Simulation summary

## lithium nickel hydride (LiNi₂H₄) (Cmcm, No. 63)
DFT-r2SCAN results
energy above the convex hull of competing phases: 25 meV/atom
density of states at the Fermi level: 0.15 per eV per atom

## calcium silver iodide (Ca₃Ag₄I₁₀) (P1̄, No. 2)
DFT-r2SCAN results
energy above the convex hull of competing phases: 26 meV/atom

## intermetallic HfNbV₃Mo (R3m, No. 160)
DFT-r2SCAN results
energy above the convex hull of competing phases: 9 meV/atom
density of states at the Fermi level: 1.51 per eV per atom

## zirconium tungsten nitride (Zr₂WN₂) (P4/nmm, No. 129)
DFT-r2SCAN results
energy above the convex hull of competing phases: 32 meV/atom
density of states at the Fermi level: 0.21 per eV per atom

## indium molybdenum sulfide (InMoS₂) (R3̄m, No. 166)
r2SCAN+rVV10 results
energy above the convex hull of competing phases: 33 meV/atom
density of states at the Fermi level: 0.21 per eV per atom

## Ca2AlGeO6 (P21/c)
r2SCAN+rVV10 results
energy above the convex hull of competing phases: 103 meV/atom
density of states at the Fermi level: 0.36 per eV per atom

## Li₃ScTi₄Co₂Ni₃Ge₅ (P1, No. 1)
r2SCAN+rVV10 results
energy above the convex hull of competing phases: 10 meV/atom

## intermetallic Ti₂V₂W₃Zn (P4mm, No. 99)
DFT-r2SCAN results
remark: with spin-orbit coupling
energy above the convex hull of competing phases: 42 meV/atom

## CaNiBN (P4/nmm, No. 129)
DFT-r2SCAN results
energy above the convex hull of competing phases: -59 meV/atom
density of states at the Fermi level: 0.12 per eV per atom

## intermetallic Cs₆CdIn₆Sn₆ (R3̄, No. 148)
DFT-r2SCAN results
energy above the convex hull of competing phases: 87 meV/atom

## SrPbNdCoTi₂O₉ (P3c1, No. 158)
r2SCAN+rVV10 results
energy above the convex hull of competing phases: 27 meV/atom

## GaGeSe (P3̄m1, No. 164)
r2SCAN+D4 results
energy above the convex hull of competing phases: 9 meV/atom